First-principles data

- LiSeO2F (space group P21/m): r²SCAN formation energy -1.63 eV per atom
- Pb2CaBr6 (space group R-3m): rev-vdW-DF2 (remark: doubtful: it includes the strain energy of another functional's geometry) formation energy -1.53 eV per atom
- MnCu5 (space group Amm2): HSE06 (remark: not the ground state; doubtful: it includes the strain energy of another functional's geometry) formation energy 0.08 eV per atom
- Cd3SeTe2 (space group P-3m1): vdW-DF3-opt2 formation energy -0.33 eV per atom